r2SCAN+rVV10 run on Tl2Sr(SeO3)2 in C2/m, monoclinic finished: average volume per atom = 18 A^3/atom
DFT-HSE06 run on BaCa2Y6O12 in P-6, hexagonal finished: calculated minimum direct energy gap = 4.59 eV, calculated band gap with SOC = 4.58 eV
r2SCAN+rVV10 run on C8H12FeK2N12 in R-3, rhombohedral finished: V_zz at the K nucleus = -0.143 ×10²¹ V/m², potassium electric field gradient (EFG) asymmetry parameter = 0.00, K quadrupolar coupling constant C_Q (absolute value) = 0.208 MHz, max. NQR freq. (K) = 0.104 MHz, V_zz at the Fe nucleus = -0.23 ×10²¹ V/m², iron electric field gradient (EFG) asymmetry parameter = 0.00
r2SCAN+rVV10 run on La6Sb3Se2S in C2/m, monoclinic finished: ρλ figure of merit along the worst transport axis = 28.3 ×10⁻¹⁶ Ω m²